Crystal  Space group  Case  Method  Remark  Result
diamond cubic Si  -  interstitial nitrogen atom, charge +1, C2v symmetry, local vibrational mode: the highest of 2, mainly a stretch of Si-N  DFT (r2SCAN)  -  isotope shift of the harmonic wavenumber (¹⁵N in place of ¹⁴N at the defect's N) -20.6 cm-1; isotope shift of the harmonic wavenumber (³⁰Si in place of ²⁸Si at a Si 1.70 Å from the defect's N) -8.7 cm-1
monoclinic ordered Hf₀.₅Zr₀.₅O₂  Pc, #7  pair made of interstitial oxygen and an interstitial hydrogen atom, polar orthorhombic phase, Hf and Zr in alternate (001) planes, charge -1, at a 3-fold site of O, C1 symmetry, local vibrational mode: the 3rd highest of 3 found about its light atoms, a bend or wag of H across its bond to O  DFT (r2SCAN)  further local modes may be missing  isotope shift of the harmonic wavenumber (¹⁸O in place of ¹⁶O at the defect's O) -1.4 cm-1
4H-CSi  -  pair made of an interstitial nitrogen atom and an interstitial hydrogen atom, 4H polytype, charge 0, Cs symmetry, local vibrational mode: the 4th highest of 8, a bend or wag of H across its bond to C  DFT (r2SCAN)  -  isotope shift of the harmonic wavenumber (¹³C in place of ¹²C at a C 1.09 Å from the defect's H) -7.0 cm-1
alpha-Al2O3  R-3c  N on O's site next to interstitial H, charge 0, C1 symmetry, local vibrational mode: the 3rd highest of 3, a bend or wag of H across its bond to N  DFT (r2SCAN)  -  isotope shift of the harmonic wavenumber (¹⁵N in place of ¹⁴N at the defect's N) -8.5 cm-1